DFT results

When GaNi<sub>2</sub>CaSi in No. 107 is calculated with AM05, the N(E) within ~0.2 eV of E<sub>F</sub> is 0.619 states/eV per atom.
We ran hybrid DFT (HSE06) on monoclinic CaGe<sub>2</sub>O<sub>5</sub> (uniaxial strain ∥ [010]: -1%) and found that its computed band-gap energy is 4.7 eV.
We ran DFT (PBEsol) on ordered Cd<sub>0.5</sub>Zn<sub>0.5</sub>O in No. 122 and found that its softest optical mode frequency at q = 0 (negative if unstable) is 85.88 cm^-1, its isotropic average of the lattice thermal conductivity tensor at 300 K is 11.82 W/m-K, its in-plane (⊥ c) lattice thermal conductivity at 300 K is 12.08 W/m-K, its κ<sub>L</sub> along the c axis at 300 K is 11.31 W/m-K and its Tr(κ<sub>L</sub>)/3 at 300 K with zero isotopic mass variance is 12.29 W/m-K.
We ran hybrid DFT (HSE06) on SnAl<sub>2</sub>Ag<sub>3</sub>Sr<sub>6</sub> in No. 5 (remark: doubtful: it relaxed to a cell whose proportions differ from the given one's by over 8%) and found that its computed band-gap energy is 0.0 eV.